Computed values

## B4Ir5La2 (Fmmm), Ru substituting for Ir (Ru_Ir) (site 2 of 3), 1 in 15
MACE-MPA-0 (machine-learned potential) results
substitution energy: 0.09 eV

## AlCo7 (Fm-3m), Ga substituting for Co (Ga_Co) (next to 12 Co), 1 in 28
PET-OMat-S (machine-learned potential) results
substitution energy: -0.57 eV

## IrNiY2 (Fm-3m), Ca substituting for Y (Ca_Y), 1 in 16
r2SCAN+rVV10+SOC results
remark: doubtful: it includes the strain energy of another functional's geometry
substitution energy: 0.91 eV

## Bi2AuK5 (R-3m, no. 166), substitutional Rb impurity at the K site (next to 6 Bi and 8 K), 1 out of 20
PBEsol+D3(BJ) results
remark: doubtful: it includes the strain energy of another functional's geometry
substitution energy: -0.05 eV

## Cr3Si (Pm-3n), Mn substituting for Cr, 1 in 24
MACE-MPA-0 (machine-learned potential) results
substitution energy: -0.04 eV

## AlCo2Mn (Fm-3m), Cu substituting for Mn (Cu_Mn), 1 in 8
r2SCAN meta-GGA results
substitution energy: 1.05 eV

## CaGeO3 perovskite (Pnma), Sr substituting for Ca, 1 in 8
OFR2 results
remark: doubtful: it includes the strain energy of another functional's geometry
substitution energy: 0.40 eV

## Fe4Si3Ti (P4/mmm), N substituting for Si (N_Si) (site 3 of 3), 1 in 12
HSE06 hybrid DFT results
substitution energy: 3.81 eV